Calculated properties

Compound; Case; Theory; Length of the Si–O bond to the leaving group [angstrom]; Absolute value of the imaginary frequency [cm-1]; Length of the forming Si–O bond [angstrom]; Bond angle between the attacking and departing groups [deg]
first TS in the aqueous-phase, NH3-promoted hydrolysis of the Si-O bond of SiO2 modeled as the cluster Si(OH)F2-OSiH3; "3 further explicit waters, etchant at 1 mol/L, associative path; at this point: Si-O forms and H transfer"; B3LYP-D4/C-PCM; 1.618; 159; 2.289; 83